First-principles data

1. Hf0.5Zr0.5O2 in the tetragonal P42/nmc structure with Sc replacing 6.25% of the cations, charge-balanced by vacancies on 1.56% of the O sites, in-plane lattice fixed to the polar phase's (001) plane at -2% biaxial strain, most stable orientation of this phase, one Hf15Zr15Sc2O63 special quasirandom structure: GGA-PBEsol (remark: the same calculation in r2SCAN+rVV10 missed its lab check) energy relative to the polar Pca21 film 22.4 meV per formula unit
2. GaN with dual cation substitution by Zn (25%) and Hf (25%) in the layered-hexagonal (h-BN-type) phase, layers held planar, fully relaxed Ga24Zn12Hf12N48 supercell, one special quasi-random structure: GGA-PBEsol (remark: not checked against measurements) lattice constant a 3.445 Å, lattice constant c 4.645 Å
3. gas-phase dissociative electron attachment e⁻ + In(acac) → In⁻ + acac, acac: acetylacetonato: PBE0-D3(BJ)//ωB97X-D3(BJ) (remark: not checked against measurements; an atom's spin-orbit lowering may be too small) thermochemical threshold energy at 0 K 3.41 eV
4. RuO4 on TiN(111) covered by a full layer of O at the positions the next N atoms would take, coverage 1.08 × 10¹⁴ cm⁻², molecular state: r2SCAN+rVV10 (remark: not checked against measurements; an idealized termination; a bond of the surface opens) adsorption energy (negative if bound) -3.16 eV
5. ZrGeTe (space group P4/nmm, No. 129), r2SCAN-optimized geometry: GGA-PBEsol ballistic conductance per area (across the (001) plane) 0.0815 ×10¹⁵ S/m², ballistic conductance per area (across the (100) plane) 0.299 ×10¹⁵ S/m², ballistic conductance per area (across the (110) plane) 0.277 ×10¹⁵ S/m², ballistic conductance per area (across the (101) plane) 0.283 ×10¹⁵ S/m², ballistic conductance per area (across the (111) plane) 0.269 ×10¹⁵ S/m²
6. 4H-SiC (space group P63mc, No. 186), Ir replacing C (Ir(C)), 4H phase, carbon k position, q = +1, 1×10²⁶ defects/m³, orientation-averaged, no scattering by free electrons or holes: r2SCAN + T-matrix and Boltzmann transport (remark: this method missed its lab check on dopants that give free carriers) lattice thermal conductivity at 300 K (with only the defect's mass change) 131 W/(m K)
7. La-doped wurtzite AlN with La on 16.7% of cation sites, fully relaxed Al40La8N48 supercell, one special quasi-random structure: HSE06 hybrid DFT longitudinal sound speed along c at open circuit 8.72 km/s
8. Al substituting for Ir at the coincidence interface of IrAl(110) with Ta-terminated WC-type TaN(0001), most stable site, one antisite atom per 1.14 nm², matched at 9:16 surface cells, rotated by 5.9°, TaN strained by -0.4% and -4.2%: r2SCAN meta-GGA (remark: an idealized interface, with no sites tried inside the TaN) shortest Al-Al distance from the antisite atom 2.58 Å, shortest Al-Ta distance from the antisite atom 2.68 Å, shortest Al-Ir distance from the antisite atom 2.92 Å, Voronoi volume of the Al antisite atom 14.9 Å³